Computed values

formula; system; functional; remark; log10(rate on TiN(100) / rate on SiO2) at 250 °C
bare TiN(100) vs. amorphous SiO2 (4.1 OH nm⁻²); "initial uptake of MoO2Br2 after the inhibitor (dimethylamino)trimethylsilane (100 Pa; a full layer wherever it stays), precursor at 10 Pa"; transition-state theory on rev-vdW-DF2//r²SCAN+rVV10 (no better than guessing on published processes); "this method missed its lab check on sticking probabilities; first steps on ideal surfaces, not a film's selectivity; one patch of a glass that a learned potential made; the slab has a lower form; this approach missed its lab check on selectivity"; 16.0